Simulation summary

1. WTeO5 in P2_1, gap: HSE06, wavelength: 589, thickness: 500: r2SCAN+rVV10 with independent particles and HSE06's gap, at long wavelengths long-wavelength refractive index (IPA) 2.17, long-wavelength birefringence in the independent-particle approximation 0.176
2. ordered In0.25Ga0.75Se0.25S0.75 in P3m1, gap: own, wavelength: 589, thickness: 500: r2SCAN with independent particles and vdW-DF-cx's gap, at long wavelengths long-wavelength refractive index (IPA) 2.79, long-wavelength birefringence in the independent-particle approximation 0.080
3. Cs2ScInBr6 in Fm-3m, gap: G0W0, wavelength: 589, thickness: 500: r2SCAN+rVV10 with independent particles and G0W0's gap, at long wavelengths long-wavelength refractive index (IPA) 1.84, long-wavelength birefringence in the independent-particle approximation 0.000
4. GaSbO4 in Cmmm, gap: HSE06, wavelength: 589, thickness: 500: r2SCAN with independent particles and HSE06's gap, at long wavelengths long-wavelength refractive index (IPA) 1.94, long-wavelength birefringence in the independent-particle approximation 0.091
5. RbICl in I4/mmm, gap: HSE06, wavelength: 589, thickness: 500: r2SCAN+rVV10 with independent particles and HSE06's gap, at long wavelengths long-wavelength refractive index (IPA) 1.93, long-wavelength birefringence in the independent-particle approximation 0.797
6. Rb3BN2 in C2/c, gap: HSE06, wavelength: 589, thickness: 500: r2SCAN with independent particles and HSE06's gap, at long wavelengths long-wavelength refractive index (IPA) 1.84, long-wavelength birefringence in the independent-particle approximation 0.162
7. α-PbO2-type SnO2 in Pbcn, gap: HSE06, wavelength: 589, thickness: 500: r2SCAN with independent particles and HSE06's gap, at long wavelengths long-wavelength refractive index (IPA) 1.96, long-wavelength birefringence in the independent-particle approximation 0.036; vs experiment: SnO2 (P42/mnm): refractive index = 2 (mean index); SnO2 (cassiterite (tetragonal), P42/mnm): size of the birefringence = 0.096
8. NaLi2H3 in Immm, gap: HSE06, wavelength: 589, thickness: 500: r2SCAN with independent particles and HSE06's gap, at long wavelengths long-wavelength refractive index (IPA) 1.76, long-wavelength birefringence in the independent-particle approximation 0.031
9. RhSbTe in P2_13, gap: own, wavelength: 589, thickness: 500: r2SCAN with independent particles and r2SCAN's gap, at long wavelengths long-wavelength refractive index (IPA) 4.81, long-wavelength birefringence in the independent-particle approximation 0.000
10. Ba2ZnO2Br2 in C2/m, gap: HSE06, wavelength: 589, thickness: 500: r2SCAN+rVV10 with independent particles and HSE06's gap, at long wavelengths long-wavelength refractive index (IPA) 1.88, long-wavelength birefringence in the independent-particle approximation 0.026
11. ZnSe6 in C2, gap: HSE06, wavelength: 589, thickness: 500: r2SCAN+rVV10 with independent particles and HSE06's gap, at long wavelengths long-wavelength refractive index (IPA) 3.30, long-wavelength birefringence in the independent-particle approximation 0.830
12. TlPb2S2Br in C2/m, gap: own, wavelength: 589, thickness: 500: r2SCAN+rVV10 with independent particles and r2SCAN+rVV10's gap, at long wavelengths long-wavelength refractive index (IPA) 3.01, long-wavelength birefringence in the independent-particle approximation 0.186
13. Cs2CdGe4 in Imm2, gap: HSE06, wavelength: 1550, thickness: 500: r2SCAN+rVV10 with independent particles and HSE06's gap, at long wavelengths long-wavelength refractive index (IPA) 2.72, long-wavelength birefringence in the independent-particle approximation 0.611
14. GaTeCl in Pnnm, gap: own, wavelength: 589, thickness: 500: r2SCAN+rVV10 with independent particles and r2SCAN+rVV10's gap, at long wavelengths long-wavelength refractive index (IPA) 2.51, long-wavelength birefringence in the independent-particle approximation 0.297
15. CaY2GeCl4 in P-3m1, gap: G0W0, wavelength: 1064, thickness: 500: r2SCAN with independent particles and G0W0's gap, at long wavelengths long-wavelength refractive index (IPA) 2.58, long-wavelength birefringence in the independent-particle approximation 0.545
16. LuAuO2 in R-3m, gap: HSE06, wavelength: 589, thickness: 500: r2SCAN+rVV10 with independent particles and HSE06's gap, at long wavelengths long-wavelength refractive index (IPA) 2.33, long-wavelength birefringence in the independent-particle approximation 0.175
17. Li3Al2Nb3O12 in R3, gap: HSE06, wavelength: 589, thickness: 500: r2SCAN with independent particles and HSE06's gap, at long wavelengths long-wavelength refractive index (IPA) 2.11, long-wavelength birefringence in the independent-particle approximation 0.006
18. Ge3SbTe4I in P3m1, gap: own, wavelength: 589, thickness: 500: r2SCAN+rVV10 with independent particles and r2SCAN+rVV10's gap, at long wavelengths long-wavelength refractive index (IPA) 6.06, long-wavelength birefringence in the independent-particle approximation 0.885
19. Rb2ZnO2 in I4/mmm, gap: HSE06, wavelength: 291, thickness: 500: r2SCAN+rVV10 with independent particles and HSE06's gap, at long wavelengths long-wavelength refractive index (IPA) 1.70, long-wavelength birefringence in the independent-particle approximation 0.180
20. Ra2MgCl6 in Fm-3m, gap: HSE06, wavelength: 589, thickness: 500: r2SCAN+rVV10 with independent particles and HSE06's gap, at long wavelengths long-wavelength refractive index (IPA) 1.81, long-wavelength birefringence in the independent-particle approximation 0.000
21. Hg3TiMoO2F8 in Pc, gap: G0W0, wavelength: 589, thickness: 500: r2SCAN with independent particles and G0W0's gap, at long wavelengths long-wavelength refractive index (IPA) 1.87, long-wavelength birefringence in the independent-particle approximation 0.316
22. cristobalite-type BPO4 in I-4, gap: HSE06, wavelength: 589, thickness: 500: r2SCAN with independent particles and HSE06's gap, at long wavelengths long-wavelength refractive index (IPA) 1.58, long-wavelength birefringence in the independent-particle approximation 0.012; vs experiment: refractive index = 1.597 (high-cristobalite type, at 589 nm, mean index), size of the birefringence = 0.0052 (at 1014 nm)
23. AgInHfBr6 in R3, gap: HSE06, wavelength: 589, thickness: 500: r2SCAN with independent particles and HSE06's gap, at long wavelengths long-wavelength refractive index (IPA) 2.16, long-wavelength birefringence in the independent-particle approximation 0.136
24. Cs2InBiH2 in Imm2, gap: own, wavelength: 589, thickness: 500: r2SCAN with independent particles and r2SCAN's gap, at long wavelengths long-wavelength refractive index (IPA) 2.60, long-wavelength birefringence in the independent-particle approximation 0.637
25. GaF3 in R-3c, gap: HSE06, wavelength: 589, thickness: 500: r2SCAN with independent particles and HSE06's gap, at long wavelengths long-wavelength refractive index (IPA) 1.46, long-wavelength birefringence in the independent-particle approximation 0.001; vs experiment: refractive index = 1.438 (at 589 nm)
26. PtSc6Cl10 in P-1, gap: G0W0, wavelength: 589, thickness: 30: r2SCAN+rVV10 with independent particles and G0W0's gap, at long wavelengths long-wavelength refractive index (IPA) 2.60, long-wavelength birefringence in the independent-particle approximation 0.131
27. NaPa3O8 in C2/m, gap: HSE06, wavelength: 589, thickness: 500: r2SCAN+rVV10 with independent particles and HSE06's gap, at long wavelengths long-wavelength refractive index (IPA) 2.18, long-wavelength birefringence in the independent-particle approximation 0.073